Calculated properties

hydroxylated wurtzite ZnO(0001), with 5.6 bridging OH per nm², surface Zn atom (bonded to 4 O; 1.2 Å below the adsorbate-free surface's top heavy atom; one of 3 alike) beside the adsorbed product of the step O-H* + InMe3 → O-InMe2* + CH4, coverage 0.92 per nm² by PBEsol ΔSCF on r2SCAN+rVV10 geometries (remark: its lab check passed, but had no case like this; the slab has an unscreened polarization field; the slab's own field lowers the top's lines by roughly 0.2 eV against the substrate's; its calibration, in a metal, may not carry over; the product may have lower forms) -> Zn 2p3/2 binding energy (referenced to the vacuum level of the adsorbate-free surface, calibrated to one measured line) 1024.59 eV
a-InGaZnO4 (6.9 OH/nm²), surface Zn atom (bonded to 4 O; 1.1 Å below the adsorbate-free surface's top heavy atom) beside intact adsorbed TiCl4, areal coverage of 0.86 per square nanometer by PBEsol ΔSCF on r2SCAN+rVV10 geometries (remark: its lab check passed, but had no case like this; one small patch, and a learned potential made the glass; the surface is metastable, as it has a lower form; its calibration, in a metal, may not carry over; a bond of the surface opens) -> Zn 2p3/2 binding energy (referenced to the vacuum level of the adsorbate-free surface, calibrated to one measured line) 1026.64 eV